r²SCAN on HSE06 geometries gives Al on Zr's site next to Y on Zr's site in monoclinic ZrO2 in P21/c (charge -1, spin 1/2, about C1 symmetry, nucleus: Zr with 7 O at 2.08 to 2.22 Å, 3.2 Å from the atom with the most spin) (remark: this charge is never the stable one; the isotropic part is numerically unsure by about 3 MHz; the isotropic part lacks core polarization; in a test radical the isotropic part was over 25% off the all-electron value) an isotropic ⁹¹Zr HFCC of 5.02 MHz.